{"compound": "AgInS2", "space_group": "Pna21", "method": "r2SCAN, averaged at 300 K", "avg. mh* [m₀]": 1.13}
{"compound": "CaBiO₂Br", "space_group": "I4mm", "method": "r2SCAN+rVV10, averaged at 300 K", "avg. mh* [m₀]": 2.59}
{"compound": "magnesium selenide (Mg₄Se₃)", "space_group": "P-43m", "method": "r2SCAN, averaged at 300 K", "avg. mh* [m₀]": 0.50}
{"compound": "Tl₄TeO₅", "space_group": "P-1", "method": "r2SCAN+rVV10, averaged at 300 K", "avg. mh* [m₀]": 1.12}